Crystal; Symmetry; System; Functional; γ_surf [J/m2]
ZrRhSi; Pnma; (100) surface, ending in Zr over Rh; r2SCAN; 2.53
MoTiCrO6(110) surface; P42nm, #102; top layer 3 O, then Cr2Ti2Mo2O6; r2SCAN+U; 0.92
Sc2SbTe(110) surface; P4/mmm, #123; top layer Sc2SbTe, then Sc2SbTe; r2SCAN+rVV10; 0.63
alpha-La(10-10) surface; -; top layer La, then 2 La; r2SCAN; 0.78